{"compound": "rhombohedral ZnRuP₂", "space_group": "R3m", "method": "PBEsol", "lattice parameter along the a axis [Å]": 3.721, "c-axis lattice parameter [Å]": 18.42, "ρ_calc [g cm⁻³]": 5.153, "mean nearest-neighbour distance [Å]": 2.259}
{"compound": "Mn2IrCoGe2", "space_group": "P-6m2", "method": "PBEsol", "lattice parameter along the a axis [Å]": 4.148, "c-axis lattice parameter [Å]": 5.170, "ρ_calc [g cm⁻³]": 10.91, "mean nearest-neighbour distance [Å]": 2.426, "distance from manganese to the closest atom in its first coordination shell [Å]": 2.488, "longest Mn–neighbour distance in the first coordination sphere [Å]": 2.745}
{"compound": "Nb2W2Se7Te", "space_group": "Cm", "method": "PBE+D3(BJ)", "lattice parameter along the a axis [Å]": 26.09, "lattice parameter b [Å]": 3.382, "c-axis lattice parameter [Å]": 5.854, "ρ_calc [g cm⁻³]": 8.141, "mean nearest-neighbour distance [Å]": 2.563, "∠(a, c) of the conventional cell [°]": 102.9}
{"compound": "hexagonal W₃MoS₈", "space_group": "P6̄m2", "system": "biaxially strained by -3% in the (0001) plane", "method": "PBE+D3(BJ)", "lattice parameter along the a axis [Å]": 3.058, "c-axis lattice parameter [Å]": 24.48, "ρ_calc [g cm⁻³]": 7.574, "mean nearest-neighbour distance [Å]": 2.387, "distance from molybdenum to the closest atom in its first coordination shell [Å]": 2.381, "longest Mo–neighbour distance in the first coordination sphere [Å]": 2.381}
{"compound": "monoclinic LaMnSO₆", "space_group": "C2/c", "method": "PBE+U", "lattice parameter along the a axis [Å]": 5.119, "lattice parameter b [Å]": 8.495, "c-axis lattice parameter [Å]": 10.08, "∠(a, c) of the conventional cell [°]": 91.00}
{"compound": "tetragonal SrFe₂ZrO₆", "space_group": "P4/mmm", "system": "external pressure of 4 GPa", "method": "PBEsol", "lattice parameter along the a axis [Å]": 3.680, "c-axis lattice parameter [Å]": 7.410, "ρ_calc [g cm⁻³]": 6.397, "mean nearest-neighbour distance [Å]": 1.987, "distance from zirconium to the closest atom in its first coordination shell [Å]": 2.412, "longest Zr–neighbour distance in the first coordination sphere [Å]": 2.602}
{"compound": "K3InCl6", "space_group": "Fm-3m", "method": "r²SCAN", "lattice parameter along the a axis [Å]": 10.84, "ρ_calc [g cm⁻³]": 2.322, "mean nearest-neighbour distance [Å]": 2.814, "distance from potassium to the closest atom in its first coordination shell [Å]": 2.909, "longest K–neighbour distance in the first coordination sphere [Å]": 3.836}
{"compound": "monoclinic InGaN₂", "space_group": "Cm", "system": "uniaxially strained by -3% along [001]", "method": "PBEsol", "lattice parameter along the a axis [Å]": 12.31, "lattice parameter b [Å]": 3.386, "c-axis lattice parameter [Å]": 5.665, "ρ_calc [g cm⁻³]": 6.705, "mean nearest-neighbour distance [Å]": 1.991, "distance from indium to the closest atom in its first coordination shell [Å]": 2.100}
{"compound": "cubic Cs₂RbInF₆", "space_group": "Fm3̄m", "system": "uniaxially strained by -3% along [111]", "method": "PBEsol", "lattice parameter along the a axis [Å]": 9.421, "ρ_calc [g cm⁻³]": 4.614, "mean nearest-neighbour distance [Å]": 2.362, "distance from rubidium to the closest atom in its first coordination shell [Å]": 2.630, "longest Rb–neighbour distance in the first coordination sphere [Å]": 2.630, "average transverse strain [%]": 1.251}
{"compound": "orthorhombic TbFe₂SiC", "space_group": "Cmcm", "method": "PBE", "lattice parameter along the a axis [Å]": 3.766, "lattice parameter b [Å]": 10.41, "c-axis lattice parameter [Å]": 6.768}
{"compound": "tetragonal Ba₂BiTaO₆", "space_group": "P4/mmm", "system": "external pressure of 3 GPa", "method": "PBE", "lattice parameter along the a axis [Å]": 4.296, "c-axis lattice parameter [Å]": 8.636, "ρ_calc [g cm⁻³]": 7.923, "mean nearest-neighbour distance [Å]": 2.259, "distance from barium to the closest atom in its first coordination shell [Å]": 3.030, "longest Ba–neighbour distance in the first coordination sphere [Å]": 3.061}
{"compound": "tetragonal LiScFe₂O₄", "space_group": "P4/mmm", "system": "external pressure of 6 GPa", "method": "PBE", "lattice parameter along the a axis [Å]": 3.717, "c-axis lattice parameter [Å]": 5.625, "ρ_calc [g cm⁻³]": 4.864, "mean nearest-neighbour distance [Å]": 1.977, "distance from iron to the closest atom in its first coordination shell [Å]": 1.860, "longest Fe–neighbour distance in the first coordination sphere [Å]": 1.860}